First-principles data

copper monoxide [I4/m, no. 87] by DFT (r2SCAN) => vibrational Helmholtz free energy at 50 K 59 meV atom⁻¹, vibrational Helmholtz free energy at 100 K 57 meV atom⁻¹, vibrational Helmholtz free energy at 200 K 47 meV atom⁻¹, vibrational Helmholtz free energy at 298 K 30 meV atom⁻¹, vibrational Helmholtz free energy at 600 K -63 meV atom⁻¹, vibrational Helmholtz free energy at 1000 K -242 meV atom⁻¹
wurtzite ZnO [P63mc] by DFT (r2SCAN) => vibrational Helmholtz free energy at 50 K 59 meV atom⁻¹, vibrational Helmholtz free energy at 100 K 57 meV atom⁻¹, vibrational Helmholtz free energy at 200 K 46 meV atom⁻¹, vibrational Helmholtz free energy at 298 K 27 meV atom⁻¹, vibrational Helmholtz free energy at 600 K -68 meV atom⁻¹, vibrational Helmholtz free energy at 1000 K -251 meV atom⁻¹
TlAs2O6 [P-31m, no. 162] by DFT (r2SCAN) => vibrational Helmholtz free energy at 50 K 76 meV atom⁻¹, vibrational Helmholtz free energy at 100 K 74 meV atom⁻¹, vibrational Helmholtz free energy at 200 K 65 meV atom⁻¹, vibrational Helmholtz free energy at 298 K 49 meV atom⁻¹, vibrational Helmholtz free energy at 600 K -33 meV atom⁻¹, vibrational Helmholtz free energy at 1000 K -195 meV atom⁻¹
Cs3Pb2(CO3)3I [C2/m, no. 12] by DFT (r2SCAN) => vibrational Helmholtz free energy at 50 K 77 meV atom⁻¹, vibrational Helmholtz free energy at 100 K 71 meV atom⁻¹, vibrational Helmholtz free energy at 200 K 50 meV atom⁻¹, vibrational Helmholtz free energy at 298 K 22 meV atom⁻¹, vibrational Helmholtz free energy at 600 K -100 meV atom⁻¹, vibrational Helmholtz free energy at 1000 K -314 meV atom⁻¹
Ti2V4O9 [P-3c1, no. 165] by r2SCAN+U => vibrational Helmholtz free energy at 50 K 71 meV atom⁻¹, vibrational Helmholtz free energy at 100 K 70 meV atom⁻¹, vibrational Helmholtz free energy at 200 K 64 meV atom⁻¹, vibrational Helmholtz free energy at 298 K 52 meV atom⁻¹, vibrational Helmholtz free energy at 600 K -22 meV atom⁻¹, vibrational Helmholtz free energy at 1000 K -175 meV atom⁻¹
Ba4Sb6O19 [I23, no. 197] by DFT (r2SCAN) => vibrational Helmholtz free energy at 50 K 66 meV atom⁻¹, vibrational Helmholtz free energy at 100 K 65 meV atom⁻¹, vibrational Helmholtz free energy at 200 K 55 meV atom⁻¹, vibrational Helmholtz free energy at 298 K 38 meV atom⁻¹, vibrational Helmholtz free energy at 600 K -50 meV atom⁻¹, vibrational Helmholtz free energy at 1000 K -223 meV atom⁻¹
strontium trisulfide [P-42_1m, no. 113] by DFT (r2SCAN) => vibrational Helmholtz free energy at 50 K 36 meV atom⁻¹, vibrational Helmholtz free energy at 100 K 32 meV atom⁻¹, vibrational Helmholtz free energy at 200 K 13 meV atom⁻¹, vibrational Helmholtz free energy at 298 K -15 meV atom⁻¹, vibrational Helmholtz free energy at 600 K -146 meV atom⁻¹, vibrational Helmholtz free energy at 1000 K -377 meV atom⁻¹
picromerite (K2Mg(SO4)2·6H2O) by DFT (r2SCAN) => vibrational Helmholtz free energy at 50 K 172 meV atom⁻¹, vibrational Helmholtz free energy at 100 K 171 meV atom⁻¹, vibrational Helmholtz free energy at 200 K 162 meV atom⁻¹, vibrational Helmholtz free energy at 298 K 149 meV atom⁻¹, vibrational Helmholtz free energy at 600 K 83 meV atom⁻¹, vibrational Helmholtz free energy at 1000 K -48 meV atom⁻¹
Sr3CoInO6 [R-3c] by r2SCAN+U => vibrational Helmholtz free energy at 50 K 57 meV atom⁻¹, vibrational Helmholtz free energy at 100 K 55 meV atom⁻¹, vibrational Helmholtz free energy at 200 K 45 meV atom⁻¹, vibrational Helmholtz free energy at 298 K 27 meV atom⁻¹, vibrational Helmholtz free energy at 600 K -67 meV atom⁻¹, vibrational Helmholtz free energy at 1000 K -248 meV atom⁻¹
Li3Sr2C6O6N6F [P6_3/m, no. 176] by DFT (r2SCAN) => vibrational Helmholtz free energy at 50 K 115 meV atom⁻¹, vibrational Helmholtz free energy at 100 K 114 meV atom⁻¹, vibrational Helmholtz free energy at 200 K 107 meV atom⁻¹, vibrational Helmholtz free energy at 298 K 95 meV atom⁻¹, vibrational Helmholtz free energy at 600 K 29 meV atom⁻¹, vibrational Helmholtz free energy at 1000 K -105 meV atom⁻¹
sodium octafluoroprotactinate [I4/mmm, no. 139] by DFT (r2SCAN) => vibrational Helmholtz free energy at 50 K 45 meV atom⁻¹, vibrational Helmholtz free energy at 100 K 43 meV atom⁻¹, vibrational Helmholtz free energy at 200 K 29 meV atom⁻¹, vibrational Helmholtz free energy at 298 K 6 meV atom⁻¹, vibrational Helmholtz free energy at 600 K -104 meV atom⁻¹, vibrational Helmholtz free energy at 1000 K -308 meV atom⁻¹
ZnMnGa4Se8 [P-4, no. 81] by r2SCAN+rVV10 => vibrational Helmholtz free energy at 50 K 29 meV atom⁻¹, vibrational Helmholtz free energy at 100 K 24 meV atom⁻¹, vibrational Helmholtz free energy at 200 K 4 meV atom⁻¹, vibrational Helmholtz free energy at 298 K -28 meV atom⁻¹, vibrational Helmholtz free energy at 600 K -169 meV atom⁻¹, vibrational Helmholtz free energy at 1000 K -415 meV atom⁻¹
PtTe [R-3m, no. 166] by r2SCAN+rVV10 => vibrational Helmholtz free energy at 50 K 21 meV atom⁻¹, vibrational Helmholtz free energy at 100 K 15 meV atom⁻¹, vibrational Helmholtz free energy at 200 K -12 meV atom⁻¹, vibrational Helmholtz free energy at 298 K -50 meV atom⁻¹, vibrational Helmholtz free energy at 600 K -211 meV atom⁻¹, vibrational Helmholtz free energy at 1000 K -484 meV atom⁻¹
MoFe2B4 [Immm, no. 71] by DFT (r2SCAN) => vibrational Helmholtz free energy at 50 K 82 meV atom⁻¹, vibrational Helmholtz free energy at 100 K 81 meV atom⁻¹, vibrational Helmholtz free energy at 200 K 75 meV atom⁻¹, vibrational Helmholtz free energy at 298 K 64 meV atom⁻¹, vibrational Helmholtz free energy at 600 K -5 meV atom⁻¹, vibrational Helmholtz free energy at 1000 K -150 meV atom⁻¹
YMn2Si2 [I4/mmm, no. 139] by DFT (r2SCAN) => vibrational Helmholtz free energy at 50 K 46 meV atom⁻¹, vibrational Helmholtz free energy at 100 K 45 meV atom⁻¹, vibrational Helmholtz free energy at 200 K 33 meV atom⁻¹, vibrational Helmholtz free energy at 298 K 13 meV atom⁻¹, vibrational Helmholtz free energy at 600 K -90 meV atom⁻¹, vibrational Helmholtz free energy at 1000 K -285 meV atom⁻¹
HgZnSe2 [P-4m2, no. 115] by r2SCAN+rVV10 => vibrational Helmholtz free energy at 50 K 22 meV atom⁻¹, vibrational Helmholtz free energy at 100 K 14 meV atom⁻¹, vibrational Helmholtz free energy at 200 K -14 meV atom⁻¹, vibrational Helmholtz free energy at 298 K -53 meV atom⁻¹, vibrational Helmholtz free energy at 600 K -218 meV atom⁻¹, vibrational Helmholtz free energy at 1000 K -497 meV atom⁻¹